At the DD-RSH-CAM level, a Rh-on-Zn substitution in zinc blende ZnS shows a nearest-neighbor Rh-S distance (charge state -1) of 2.36 angstrom and a Δr(Rh) from the lattice site, q = -1 of 0.30 angstrom.